DFT results

ZnRh₃ (P6₃/mmc), neutral Hᵢ defect, 24-atom cell, Rh-rich / HSE06 (remark: doubtful: it includes the strain energy of another functional's geometry) / formation energy -0.1 eV
Co₈MoNbTa₂ (P3m1), neutral V_Co defect (site 3 of 4), 36-atom cell, from the pure elements / PBEsol / formation energy 2.3 eV